Calculated properties

SiH2Cl2 on Ge(110) terminated by one H atom per surface Ge atom (adsorbed as the whole molecule, 0.74 per square nanometre) was studied in r2SCAN+rVV10, where its shortest non-bonded adsorbate Si to surface Ge distance equals 4.03 Å, its maximum change in Si–Cl bond length upon adsorption equals 0.003 Å and its maximum change in Si–H bond length upon adsorption equals -0.001 Å.